Calculated properties

| crystal | symmetry | functional | calculated band gap [eV] | lab value |
|---|---|---|---|---|
| zinc-blende GaAs | F-43m | r2SCAN+rVV10 | 1.0 | band gap = 1.43 eV (bulk) |